r²SCAN gives Zn8GaAl6 (P-3) an ω_p of 7.02 eV, a root-mean-square Fermi velocity of 9.54 ×10⁵ m/s, an electrical resistivity times electron MFP of 10.2 ×10⁻¹⁶ Ω m², a minimum plasma frequency of 6.98 eV, a largest principal plasma frequency of 7.11 eV and a ρ × λ (best axis) of 9.71 ×10⁻¹⁶ Ω m².

r²SCAN gives tetragonal Ca1 Ni2 Si2 (I4/mmm) an ω_p of 5.43 eV, a root-mean-square Fermi velocity of 5.59 ×10⁵ m/s, an electrical resistivity times electron MFP of 9.65 ×10⁻¹⁶ Ω m², a minimum plasma frequency of 5.42 eV, a largest principal plasma frequency of 5.43 eV and a ρ × λ (best axis) of 9.00 ×10⁻¹⁶ Ω m².

r²SCAN gives ScRh3Ge2 (P63/mmc) an ω_p of 5.17 eV, a root-mean-square Fermi velocity of 7.01 ×10⁵ m/s, an electrical resistivity times electron MFP of 13.1 ×10⁻¹⁶ Ω m², a minimum plasma frequency of 3.44 eV, a largest principal plasma frequency of 5.85 eV and a ρ × λ (best axis) of 10.1 ×10⁻¹⁶ Ω m².

r²SCAN gives rhombohedral Ga2 Ir1 Sc4 Zn1 (R-3m) an ω_p of 3.22 eV, a root-mean-square Fermi velocity of 4.17 ×10⁵ m/s, an electrical resistivity times electron MFP of 20.7 ×10⁻¹⁶ Ω m², a minimum plasma frequency of 3.10 eV, a largest principal plasma frequency of 3.46 eV and a ρ × λ (best axis) of 18.4 ×10⁻¹⁶ Ω m².

r²SCAN gives tetragonal Mn1 Ti5 (P4/mmm) an ω_p of 2.96 eV, a root-mean-square Fermi velocity of 2.37 ×10⁵ m/s, an electrical resistivity times electron MFP of 14.4 ×10⁻¹⁶ Ω m², a minimum plasma frequency of 2.22 eV, a largest principal plasma frequency of 3.26 eV and a ρ × λ (best axis) of 11.7 ×10⁻¹⁶ Ω m².

r²SCAN predicts that monoclinic Ag1 Ca3 In3 (C2/m) has an ω_p of 3.70 eV, a root-mean-square Fermi velocity of 5.61 ×10⁵ m/s, an electrical resistivity times electron MFP of 21.9 ×10⁻¹⁶ Ω m², a minimum plasma frequency of 2.04 eV, a largest principal plasma frequency of 5.41 eV and a ρ × λ (best axis) of 11.2 ×10⁻¹⁶ Ω m².

r²SCAN gives tetragonal Au4 Hf1 V1 (P4/mmm) an ω_p of 2.94 eV, a root-mean-square Fermi velocity of 4.04 ×10⁵ m/s, an electrical resistivity times electron MFP of 25.1 ×10⁻¹⁶ Ω m², a minimum plasma frequency of 1.71 eV, a largest principal plasma frequency of 3.39 eV and a ρ × λ (best axis) of 19.5 ×10⁻¹⁶ Ω m².

r²SCAN predicts that trigonal Ca1 Cu2 Ga2 Sc1 (P-3m1) has an ω_p of 4.48 eV, a root-mean-square Fermi velocity of 6.25 ×10⁵ m/s, an electrical resistivity times electron MFP of 15.9 ×10⁻¹⁶ Ω m², a minimum plasma frequency of 3.73 eV, a largest principal plasma frequency of 4.81 eV and a ρ × λ (best axis) of 14.3 ×10⁻¹⁶ Ω m².

r²SCAN predicts that orthorhombic Ag1 In5 Zr2 (Pbam) has an ω_p of 4.47 eV, a root-mean-square Fermi velocity of 7.62 ×10⁵ m/s, an electrical resistivity times electron MFP of 19.7 ×10⁻¹⁶ Ω m², a minimum plasma frequency of 4.34 eV, a largest principal plasma frequency of 4.58 eV and a ρ × λ (best axis) of 17.9 ×10⁻¹⁶ Ω m².

r²SCAN gives tetragonal La2 Rh3 Ru1 Si4 (P-4m2) an ω_p of 3.56 eV, a root-mean-square Fermi velocity of 4.73 ×10⁵ m/s, an electrical resistivity times electron MFP of 19.1 ×10⁻¹⁶ Ω m², a minimum plasma frequency of 3.09 eV, a largest principal plasma frequency of 4.35 eV and a ρ × λ (best axis) of 14.4 ×10⁻¹⁶ Ω m².

r²SCAN gives hexagonal La6 Pt1 Sn2 (P-62m) an ω_p of 1.42 eV, a root-mean-square Fermi velocity of 1.65 ×10⁵ m/s, an electrical resistivity times electron MFP of 44.3 ×10⁻¹⁶ Ω m², a minimum plasma frequency of 1.19 eV, a largest principal plasma frequency of 1.79 eV and a ρ × λ (best axis) of 29.4 ×10⁻¹⁶ Ω m².

r2SCAN+rVV10 gives monoclinic Sb1 Se3 Te1 (P21/m) an ω_p of 2.88 eV, a root-mean-square Fermi velocity of 5.09 ×10⁵ m/s, an electrical resistivity times electron MFP of 31.4 ×10⁻¹⁶ Ω m², a minimum plasma frequency of 1.43 eV, a largest principal plasma frequency of 3.50 eV and a ρ × λ (best axis) of 21.6 ×10⁻¹⁶ Ω m².

r²SCAN gives monoclinic Sc3 Sn2 Y2 (C2/m) an ω_p of 1.43 eV, a root-mean-square Fermi velocity of 1.83 ×10⁵ m/s, an electrical resistivity times electron MFP of 46.8 ×10⁻¹⁶ Ω m², a minimum plasma frequency of 0.67 eV, a largest principal plasma frequency of 2.16 eV and a ρ × λ (best axis) of 21.4 ×10⁻¹⁶ Ω m².

r²SCAN gives Ba2Pd6GeBi (C2/m) an ω_p of 2.70 eV, a root-mean-square Fermi velocity of 4.06 ×10⁵ m/s, an electrical resistivity times electron MFP of 29.7 ×10⁻¹⁶ Ω m², a minimum plasma frequency of 2.02 eV, a largest principal plasma frequency of 3.08 eV and a ρ × λ (best axis) of 24.4 ×10⁻¹⁶ Ω m².

r²SCAN gives trigonal Hf2 O9 Sc1 Sr3 (P-3m1) an ω_p of 1.51 eV, a root-mean-square Fermi velocity of 1.99 ×10⁵ m/s, an electrical resistivity times electron MFP of 46.0 ×10⁻¹⁶ Ω m², a minimum plasma frequency of 1.34 eV, a largest principal plasma frequency of 1.59 eV and a ρ × λ (best axis) of 42.3 ×10⁻¹⁶ Ω m².

r²SCAN gives orthorhombic Ni3 Si2 (Pnma) an ω_p of 4.06 eV, a root-mean-square Fermi velocity of 3.75 ×10⁵ m/s, an electrical resistivity times electron MFP of 12.4 ×10⁻¹⁶ Ω m², a minimum plasma frequency of 3.11 eV, a largest principal plasma frequency of 5.04 eV and a ρ × λ (best axis) of 8.94 ×10⁻¹⁶ Ω m².